Calculated properties

PBE+U gives Rb3Mn2VO8 (space group P-3m1, trigonal) a theoretical Eg sampled on the k-grid (possibly larger than the full-zone gap, set to 0 when less than 0.1 eV) of 0.00 eV.
PBE+U predicts that GdY4Zn5 (space group P4/mmm) has a theoretical Eg sampled on the k-grid (possibly larger than the full-zone gap, set to 0 when less than 0.1 eV) of 0.00 eV.
DFT-PBE predicts that DyMn3Rh3As4 (space group Amm2, orthorhombic) (remark: 4f levels left out) has a theoretical Eg sampled on the k-grid (possibly larger than the full-zone gap, set to 0 when less than 0.1 eV) of 0.00 eV.
PBE+U predicts that K2BaCo2F8 (space group R-3m, rhombohedral) has a theoretical Eg sampled on the k-grid (possibly larger than the full-zone gap, set to 0 when less than 0.1 eV) of 3.63 eV.
PBE+U predicts that Gd2Ti2O5Te2 (space group I4/mmm) has a theoretical Eg sampled on the k-grid (possibly larger than the full-zone gap, set to 0 when less than 0.1 eV) of 0.00 eV.
DFT-PBE gives HoCr2Al10 (space group Cmcm, orthorhombic) (remark: 4f levels left out) a theoretical Eg sampled on the k-grid (possibly larger than the full-zone gap, set to 0 when less than 0.1 eV) of 0.00 eV.
DFT-PBE predicts that La3V4Ir4 (space group I-43m, cubic) has a theoretical Eg sampled on the k-grid (possibly larger than the full-zone gap, set to 0 when less than 0.1 eV) of 0.00 eV.
DFT-r2SCAN gives Sm2MnSbO7 (space group Imma, orthorhombic) (remark: 4f levels left out) a theoretical Eg sampled on the k-grid (possibly larger than the full-zone gap, set to 0 when less than 0.1 eV) of 0.00 eV.